Simulation summary

Task: estimate the GGA-PBE result for Cu₂Cs₆SO (P3̄m1, no. 164) (remark: doubtful: it includes the strain energy of another functional's geometry).
Answer: mixing energy relative to Cs₃CuO and Cs₃CuS in the P63/mmc structure -4.849 meV/atom